Simulation summary

At the r2SCAN + SOC level, Sn3O4 (P42/mbc) shows a ni(900 K) of 1.1e+15 per cm³. According to HSE06 + SOC, half-Heusler PtTiGe (F-43m) has a ni(900 K) of 4e+16 per cm³. At the r2SCAN + SOC level, As2Te2S (R-3m) (remark: The undoped crystal's own electrons and holes change the coefficient by 10 μV/K or more up to 10¹⁸ per cm³ at 600 K and up to 10¹⁹ at 900 K, and the second set's often at heavier doping and lower temperature too. Those values hang on the gap, and on giving electrons and holes the same relaxation time. r2SCAN usually makes a gap too narrow. HSE06 gives these bands a gap of 0.81 eV) shows a ni(300 K) of 1e+14 per cm³. According to r2SCAN + SOC, CuYSrSe2S (Cmcm) has a ni(600 K) of 1.4e+14 per cm³. At the HSE06 + SOC level, grumiplucite (HgBi2S4) (C2/m) shows a ni(600 K) of 8.5e+13 per cm³. According to HSE06 + SOC, HfS3 (P21/m) has a ni(900 K) of 1e+15 per cm³. At the HSE06 + SOC level, 2H-molybdenum sulfide selenide (P63mc) shows a ni(600 K) of 2.4e+14 per cm³. According to r2SCAN + SOC, lead sesquioxide (Cmcm) (remark: The undoped crystal's own electrons and holes change the coefficient by 10 μV/K or more up to 10¹⁸ per cm³ at 900 K, and the second set's often at heavier doping and lower temperature too. Those values hang on the gap, and on giving electrons and holes the same relaxation time. r2SCAN usually makes a gap too narrow. HSE06 gives these bands a gap of 1.86 eV) has a ni(600 K) of 6.5e+14 per cm³. At the HSE06 + SOC level, Ca4N2S (Cmcm) shows a ni(900 K) of 7.9e+14 per cm³. At the r2SCAN + SOC level, ScSbTe3 (Pnma) (remark: The undoped crystal's own electrons and holes change the coefficient by 10 μV/K or more up to 10¹⁸ per cm³ at 600 K and up to 10¹⁹ at 900 K, and the second set's often at heavier doping and lower temperature too. Those values hang on the gap, and on giving electrons and holes the same relaxation time. r2SCAN usually makes a gap too narrow. HSE06 gives these bands a gap of 0.95 eV) shows a ni(300 K) of 3.5e+13 per cm³.